First-principles data

When Mn2Co4Al3In3 (No. 139) is calculated with MACE-MPA-0 (machine-learned potential), the lowest optical phonon at the zone centre (negative if imaginary) is 82.22 cm⁻¹.